Simulation summary

Task: estimate the DD-PBE0 on HSE06 geometries result for N on O's site next to interstitial H in Si2N2O in Cmc21 (charge -1, spin 1/2, about Cs symmetry, nucleus: Si with 4 N at 1.70 to 1.82 Å, with the most spin, mean of 2 alike) (remark: this charge is never the stable one).
Answer: site spin magnetisation (Voronoi-cell integration) 0.230 electrons

Task: estimate the transition-state theory on r²SCAN-D4//PBE0-D3(BJ) result for the gas-phase reaction HfCl3(OtBu) → HfCl3(OH) + Me2C=CH2 (remark: not checked against measurements).
Answer: common logarithm of the unimolecular rate coefficient in the high-pressure limit (s⁻¹), 200 °C -6.9, common logarithm of the unimolecular rate coefficient in the high-pressure limit (s⁻¹), 300 °C -3.2 and common logarithm of the unimolecular rate coefficient in the high-pressure limit (s⁻¹), 400 °C -0.6

Q: What does r²SCAN+rVV10 give for germanium-doped ZrO2 in the monoclinic P21/c structure (12.5% of cation sites, layer-by-layer filling of adjoining cation planes perpendicular to the ferroelectric phase's a axis) (variable-cell relaxation to zero stress, Zr28Ge4O64 supercell) (remark: not checked against measurements)?
A: The energy relative to the polar orthorhombic Pca2_1 phase is -16.8 meV per formula unit.

Task: estimate the r²SCAN ΔSCF on r²SCAN+rVV10 geometries result for an O atom (in a molecule with no bond to the surface; bonded to C; accepting 2 H bonds from O) of intact adsorbed acetylacetone (enol) on α-cristobalite SiO2(101) with 2.4 OSiMe3 and 2.4 OH per nm² (coverage 0.61 per nm²) (remark: not checked against measurements; one of several forms of this termination; at best metastable, as a reacted form is lower).
Answer: O 1s BE shift (ref. C-bonded O in Hacac gas) -0.30 eV, initial-state part of the O 1s shift (relative to O bonded to C in gaseous Hacac) 0.68 eV and final-state (screening) part of the O 1s shift (relative to O bonded to C in gaseous Hacac) -0.98 eV

Q: What does rev-vdW-DF2 give for Cl abstraction from adsorbed SiCl2OC(CH3)(CHC(CH3)(O)), giving SiClOC(CH3)(CHC(CH3)(O))* + Cl*, on Si-terminated CoSi2(111) (remark: this method missed its lab check)?
A: The forward barrier E_a,fwd, referenced to the adsorbed reactant is 0.18 eV.

Task: estimate the r²SCAN result for an In atom (neighbours O at 2.06, 2.06, 2.16 and 2.20 Å; H at 2.05 Å; nearest metal Ga at 3.23 Å; 2.05 Å from the defect) at an O vacancy holding two H (charge 0; as two H on metals; the missing O was bonded to 4 In; nearest metals In at 2.2 Å, In at 2.2 Å, In at 2.2 Å, In at 2.3 Å and In at 3.7 Å) in amorphous In-Ga-Zn oxide (In:Ga:Zn = 4:1:1) (remark: such values missed their lab check, which had only other elements; a learned potential made the glass; includes a lasting rearrangement of the glass).
Answer: ¹¹⁵In nuclear quadrupole coupling constant (C_Q) 208 MHz and quadrupolar asymmetry 0.81

Q: What does r²SCAN-D4//PBE0-D3(BJ) give for the gas-phase reaction GeCl4(py) → GeCl4 + pyridine (py: pyridine) (remark: not checked against measurements)?
A: The BDE_298 is 15.5 kJ mol⁻¹.

Task: estimate the r²SCAN result for an O atom (bonded to 3 Ga at 1.83 to 1.92 Å) in amorphous Ga2O3 (defect-free, quenched sample 3) (remark: such values missed their lab check; a learned potential made the glass).
Answer: C_Q (e²qQ/h) of ¹⁷O 5.34 MHz and quadrupolar asymmetry 0.61

Task: estimate the rev-vdW-DF2 result for an adlayer of CHC on Al-terminated θ-CuAl2(001) (1.46 nm² cell) (remark: not checked against measurements).
Answer: mean formation energy per adsorbate at 0.7 per nm², against CH4(g) and H2(g) 3.32 eV

Task: estimate the unimolecular rate theory on r²SCAN-D4//PBE0-D3(BJ) result for gaseous HfCl3 (10 Pa mixed with 100 Pa of N2) (remark: the same calculation in ωB97M-V missed its lab check on main-group rates).
Answer: log10 of the upper limit to the total single-step unimolecular decomposition rate in s⁻¹ at 100 °C -58.2, log10 of the upper limit to the total single-step unimolecular decomposition rate in s⁻¹ at 200 °C -43.1, log10 of the upper limit to the total single-step unimolecular decomposition rate in s⁻¹ at 300 °C -33.3 and log10 of the upper limit to the total single-step unimolecular decomposition rate in s⁻¹ at 400 °C -26.5

Q: What does PBE0-D3(BJ) give for gaseous GaCl2Br?
A: The Ga-L bond length (L bound through Cl) is 2.106 angstrom, the Ga-L bond length (L bound through Br) is 2.243 angstrom, the q_IAO of the central Ga is 0.77 e and the QTAIM atomic charge q(Ga) at the central atom is 1.55 e.

Task: estimate the HSE06 + Boltzmann transport with a constant mean free path result for YIr2Si2 in I4/mmm (cell and coordinates from the r²SCAN meta-GGA) (remark: the same calculation in r2SCAN missed its lab check).
Answer: weak-field ordinary Hall coefficient at 295 K with the magnetic field along the a axis 4.26 ×10⁻¹⁰ m³/C, ordinary part of the weak-field Hall coefficient at 295 K for H//c (R_H < 0 if electron-like) 0.280 ×10⁻¹⁰ m³/C and ordinary ⟨R_H⟩ (295 K, B → 0, orientation average) 2.93 ×10⁻¹⁰ m³/C

Task: estimate the r²SCAN+rVV10 result for AlN(10-10), with one F on each top Al and one H on each top N, after adsorbing 2.2 HF per nm² (0.93 nm² cell) (remark: a rebuilt layer, which a real surface needn't reach).
Answer: average Bader charge on added F atoms coordinated to 2 Al -0.94 e and mean F-Al bond length for added F bonded to 2 Al 1.810 angstrom

Task: estimate the rev-vdW-DF2 result for cyclo[CCCHCHCH] adsorbed on Si-terminated C49-TiSi2(021) (axes a < c < b).
Answer: total net Bader charge summed over the adsorbate atoms -2.21 e, work function change upon adsorption at one adsorbate per 1.36 nm² -0.46 eV and upper end of the adsorbate's harmonic vibrational spectrum 3126 1/cm

Task: estimate the r²SCAN result for an O atom (bonded to 2 Ga and 1 Zn; 3.85 Å from the defect) at interstitial H (charge -1; as a hydroxyl; nearest metals Ga at 2.4 Å, In at 2.6 Å, In at 2.7 Å, Ga at 2.7 Å and Ga at 2.9 Å) in low-density a-InGaZnO4 model with ρ = 5.53 g·cm⁻³ (remark: not checked against measurements; a learned potential made the glass; metals trap two of the electrons, and in HSE06 such forms are almost never as stable as charge +1; without the cell's charged background, about 0.2 eV higher per unit of positive charge; with the core hole its sign may differ).
Answer: initial-state oxygen 1s core-electron binding energy minus its mean value in the film without defects 0.50 eV and ΔE_B(O 1s, initial state) with respect to the same site in the defect-free cell -0.02 eV

Q: What does HSE06 on r²SCAN+rVV10 geometries give for a free-standing (001) film of 6 cation layers cut from polar orthorhombic (Pca21) ZrO2 (polar axis c, with 2 HCl taken up on each face per 27 Å² cell, faces named by its polarization as cut) (remark: not checked against measurements; the film left that phase as it relaxed, and what it became depends on the search; sensitive to the arrangement of H; the k-mesh can miss a band edge)?
A: The ionization potential of the positively poled surface is 8.63 eV, the ionization energy of the negative polar surface is 8.64 eV, the P+ surface electron affinity is 3.91 eV, the electron affinity E_vac − E_C on the side with negative bound polarization charge is 3.92 eV and the theoretical bandgap (counting any surface states) is 4.72 eV.

Q: What does PBE0-D3(BJ)//ωB97X-D3(BJ) give for the gas-phase dissociative electron attachment e⁻ + SbMe2(NHMe) → SbMe2⁻ + NHMe (remark: not checked against measurements)?
A: The thermochemical threshold at 0 K is 1.60 eV.

Q: What does r²SCAN+rVV10 give for a 4-layer stack of GaS in AbbA BccB AbbA BccB stacking (stacking sequence read from the bottom up, capital letters denote anions)?
A: The lattice constant a (taken from the isolated layer and kept fixed) is 3.576 angstrom.

Q: What does PBEsol + Landauer transport give for the W/W via interface, bcc (110) on both sides, with 12.3 Si atoms/nm² at the interface (from bottom to top, no twist between close-packed directions) (remark: the same calculation in r2SCAN missed its lab check on sharp joins of pure metals; an idealized interface)?
A: The specific resistance is 1.63 fΩ m², the electron reflection coefficient R (mean) is 59.3 % and the Landauer conductance per unit area is 0.3627 ×10¹⁵ S/m².

Task: estimate the RPBE//rev-vdW-DF2 result for the reaction AlH3(N(CH3)3)* → AlH2(N(CH3)3)* + H* on Al/Sc-terminated Al3Sc(111) precovered with 10.3 Sc per nm² (1.16 nm² cell) (remark: it may split as it lands; the saddle has no imaginary mode on a rigid slab).
Answer: forward barrier E_a,fwd, referenced to the adsorbed reactant 0.10 eV

Task: estimate the CCSD(T)//ωB97X-D3(BJ) result for the gas-phase dissociative electron attachment e⁻ + ZnH(SMe) → ZnH⁻ + SMe (remark: not checked against measurements).
Answer: thermochemical threshold at 0 K 2.61 eV

Q: What does r²SCAN+rVV10 with PBEsol's Born charges and ε∞ give for perovskite-type PbTiO3 ((001) film at +1% biaxial strain, space group Amm2, pseudocubic axes a ≤ b, single domain at 0 K and fixed strain) (remark: this method missed its lab check; the cell is polar, so this may be a frozen ferroelectric's response)?
A: The orientationally averaged static dielectric constant is 225, the out-of-plane ε(0) is 181, the static ε_r (E ∥ a) is 247, the static dielectric tensor component ε_bb is 247 and the static permittivity ε_c is 181.

Task: estimate the harmonic transition-state theory on rev-vdW-DF2 result for the reaction Ru(EtCp)(dmpd)* → Ru(cyclo[C(CHCH3)CHCHCHCH])(dmpd)* + H* on Ru(0001) precovered with 7.5 O per nm² (1.59 nm² cell, dmpd: 2,4-dimethylpentadienyl) (remark: this method missed its lab check on clean surfaces' barriers; the barrier may be too high, as the path starts above the reactants' lowest state; may be too fast, as any rise to the separated fragments isn't counted).
Answer: lg(k_fwd/s⁻¹) at 200 °C 5.4, lg(k_fwd/s⁻¹) at 300 °C 6.7 and lg(k_fwd/s⁻¹) at 400 °C 7.7

Q: What does DD-PBE0 on HSE06 geometries give for Cr on Hf's site in monoclinic HfO2 in P21/c (charge +1, spin 1/2, about C1 symmetry, nucleus: Cr with 6 O at 1.64 to 2.22 Å, part of the defect and with the most spin) (remark: transition-metal guests' couplings missed their lab check; the orbital term is left out, and may be large)?
A: The ⁵³Cr isotropic hyperfine parameter a is 27.5 MHz and the anisotropic hyperfine constant b of ⁵³Cr (A∥ = a + 2b) is 27.1 MHz.